First-principles data

According to binary-encounter-Bethe (BEB) theory on G0W0 levels//ωB97X-D3(BJ), gaseous Cr(CO)4(N2) (name: tetracarbonyl(dinitrogen)chromium) (remark: not checked against measurements) has a σ_max (total electron-impact ionization) of 19.5 Å² and an electron impact energy at maximum σ_ion of 94 eV.
At the binary-encounter-Bethe (BEB) theory on G0W0 levels//ωB97X-D3(BJ) level, gaseous GaCl(OH) (name: chloro(hydroxo)gallium) (remark: this method missed its lab check) shows a σ_max (total electron-impact ionization) of 8.43 Å².
At the binary-encounter-Bethe (BEB) theory on Hartree-Fock orbitals with an ωB97M-V threshold level, gaseous NbCl5(py) (name: pentachloro(pyridine)niobium) (remark: not checked against measurements) shows a σ_max (total electron-impact ionization) of 29.8 Å² and an electron impact energy at maximum σ_ion of 75 eV.
At the binary-encounter-Bethe (BEB) theory on G0W0 levels//ωB97X-D3(BJ) level, gaseous BrF5 (name: bromine pentafluoride) (remark: this method missed its lab check) shows a σ_max (total electron-impact ionization) of 9.20 Å².
According to binary-encounter-Bethe (BEB) theory on Hartree-Fock orbitals with an ωB97M-V threshold, gaseous Ge(OH)(hfac) (name: (hexafluoroacetylacetonato)(hydroxo)germanium) (remark: this method missed its lab check) has a σ_max (total electron-impact ionization) of 19.1 Å².
At the binary-encounter-Bethe (BEB) theory on G0W0 levels//ωB97X-D3(BJ) level, gaseous Bi(NH2)3 (name: triamidobismuth) (remark: this method missed its lab check) shows a σ_max (total electron-impact ionization) of 13.7 Å².
At the binary-encounter-Bethe (BEB) theory on G0W0 levels//ωB97X-D3(BJ) level, gaseous Sn(SH)2 (name: bis(sulfanyl)tin) (remark: this method missed its lab check) shows a σ_max (total electron-impact ionization) of 13.5 Å².
At the binary-encounter-Bethe (BEB) theory on G0W0 levels//ωB97X-D3(BJ) level, gaseous In(SiH3) (name: (silyl)indium) (remark: this method missed its lab check) shows a σ_max (total electron-impact ionization) of 10.3 Å².